With r2SCAN ΔSCF on r2SCAN+rVV10 geometries, we obtain for a surface Zn atom (bonded to 3 O, and to Cl of the adsorbate; 1.3 Å below the adsorbate-free surface's top heavy atom) beside reacted SiH2Cl2 (split into ClH2Si (on O) and Cl (on Zn)) on hydroxyl-covered wurtzite-type ZnO(0001) bearing 5.6 bridge-bonded OH groups per square nanometer (adsorption density 0.92 nm⁻²) (remark: its lab check passed, but had no case like this; the slab has an unscreened polarization field; the slab's own field lowers the top's lines by roughly 0.2 eV against the substrate's; other products may be lower) a core-level Zn 2p3/2 binding-energy shift (relative to the substrate's own line) of 0.33 eV and an initial-state part of the Zn 2p3/2 shift (relative to the substrate's own line) of 0.24 eV.